DFT results

diamond (C), N_C center, charge +1, atom: C with 3 C at 1.54 Å and 1 N at 1.56 Å, 1.6 Å from the defect; PBEsol ΔSCF on r2SCAN geometries (remark: such values missed their lab check); ΔBE(C 1s) vs. defect-free bulk 2.14 eV
interstitial B in a stack of amorphous SiO2 between Mo(110) electrodes with 1.8 more O per nm², 1.7 Å from the electrode's outer plane at interface 1, 8.9×10¹³ per cm²; DFT-PBEsol (remark: one site in one model); defect-induced gain in Bader electrons of the electrode 0.58; net Bader charge of the B atom 1.21 e
stack of HfO2/SiO2 on Si0.75Ge0.25(001) strained to Si, interface 3, the second interface of SiO2 with HfO2; DFT-HSE06 (remark: one small model of the interface; the alloy is an ordered stand-in; this method missed its lab check); valence band offset, VBM of amorphous SiO2 minus VBM of amorphous HfO2 -0.65 eV; CBO, CBM of a-HfO2 minus CBM of a-SiO2 -1.27 eV
rutile TiO2 with 2 Ti replaced by Nd and 1 oxygen vacancy in a supercell of 8 formula units, most stable of the configurations considered, sp. gr. P1, a ≤ b (ideal rutile axes), single domain at 0 K, cell fixed at its stress-free shape and volume; r2SCAN+rVV10 with PBEsol's Born charges and ε∞ (remark: this method missed its lab check; the rutile cell is partly reconstructed; undoped rutile TiO2 comes out much too soft); large-signal permittivity along c over ±1 MV/cm 23.7; induced polarization at 1 MV/cm in the stiffer direction along the c axis 1.99 μC/cm2; stored energy density at 1 MV/cm along c (stiffer field polarity) 0.99 J/cm³; induced dipole moment per unit volume at 1 MV/cm along +c or −c, whichever is dielectrically softer 2.03 μC/cm2; capacitive energy density at a c-axis field of 1 MV/cm (dielectrically softer polarity) 1.02 J/cm³
HfO2 (polar orthorhombic Pca2₁) doped with Mg on 3.12% of the cation sublattice and charge-balanced by vacancies on 1.56% of O sites, (111) thin film, in-plane biaxial strain +3%, one Hf31MgO63 quasirandom supercell, homogeneous ferroelectric switching along the polar/spacer layer-exchange path; r2SCAN+rVV10 (remark: not checked against measurements; another path to the same state is lower); polarization switching barrier 46.1 meV per formula unit
amorphous phase of In-Ga-Zn-O with 1:3:2 cation stoichiometry, O atom (of a hydroxyl; neighbours Zn at 2.00 Å (which has 4 O), Zn at 2.06 Å (4 O), In at 2.26 Å (5 O); H at 1.000 Å; 1.0 Å from the defect) at interstitial H (charge +1; as a hydroxyl; nearest metals Zn at 2.5 Å, In at 2.5 Å, Ga at 2.5 Å, Zn at 2.6 Å and In at 2.7 Å); LAK with a full core hole on r2SCAN geometries (remark: such values missed their lab check; a learned potential made the glass); O K-edge NEXAFS onset shift referenced to the same atom without the defect 2.21 eV; O K-edge XANES centroid shift (same atom, with defect minus without) 1.31 eV
B19 MoPt, r²SCAN meta-GGA geometry, axes labelled c, a, b from longest to shortest; r2SCAN with spin–orbit coupling; areal ballistic conductance for transport normal to the (111) plane 0.822 ×10¹⁵ S/m²
V_OH defect (one H inside an O vacancy) in a-In-Ga-Zn-O with In:Ga:Zn = 4:2:3, net charge -1, bond lengths: H-Zn 1.74/1.78 Å, H-In 2.27 Å, closest H-O contact: 2.60 Å; DFT-r2SCAN (remark: a learned potential made the glass; this method's wavenumbers just missed their lab check); harmonic ν_max of H 1305 cm⁻¹; Bader net charge on hydrogen -0.48 e